Simulation summary

Compound	Symmetry	Functional	Estimated Eem (Ce³⁺, 5d→4f) [eV]
CaMgMo2O8	C2/m, monoclinic	an estimate of Ce³⁺'s light (r2SCAN+U ΔSCF and a learned potential's force constants, scaled to measurement)	2.53